- gas-phase dissociation Zr(OEt)⁻ → Zr + OEt⁻: ωB97M-V//ωB97X-D3(BJ) (remark: not checked against measurements; an atom's spin-orbit lowering may be too small) dissociation energy (T = 0 K) 3.50 eV
- reaction RuBr(CO)3⁺(g) → RuBr(CO)2(g) + CO⁺(g): ωB97M-V//ωB97X-D3(BJ) (remark: not checked against measurements) dissociation energy (T = 0 K) 7.41 eV